Calculated properties

compound & space group & system & functional & remark & result \\
\hline
CuPt-ordered Ga2PAs & R3m, #160 & Ge atom occupying a Ga lattice site (GeGa) (next to 3 As and 1 P), site fraction 1/14 & PET-OMAD-S+D3(BJ) (machine-learned potential) & - & substitutional energy 0.6 eV \\
Al2GaPAs2 & Imm2 & (100) surface, 5.9 Å film & DFT-PBE & - & electron affinity (EA) 5.0 eV \\
molybdenum dioxydibromide & Cc, #9 & two-dimensional (2D) nanosheet, thickness 1 layer & rev-vdW-DF2 & - & electron affinity (EA) 5.9 eV \\
Fe-Pt-Ni compound FePt2Ni4 & R-3m, #166 & (11-20) facet, 5.3 Å thick layer & DFT-PBE & - & WF 4.7 eV \\
SiGeO4 & I41md & - & rigid-ion Morse (force field) & - & V/N 9 A^3/atom \\
AuSb2GaTe5 & P3m1, #156 & neutral Te vacancy (VTe) (site 4 of 5), calculated in a cell of 36 atoms & rVV10 & - & average DOS within approximately ±0.4 eV of the Fermi level 0.480 states/eV per atom \\
Ge3Si & C2/m, #12 & - & PBE0@PBE & - & computed widest gap in the density of states around EF 1.653 eV; computed occupied-unoccupied gap 1.653 eV \\
copper tin oxide (CuSnO2) & P4mm, #99 & two-dimensional (2D) nanosheet, N = 4 layers & PBE+U+D3(BJ) & doubtful & average DOS within approximately ±0.2 eV of the Fermi level 0.397 states/eV per atom \\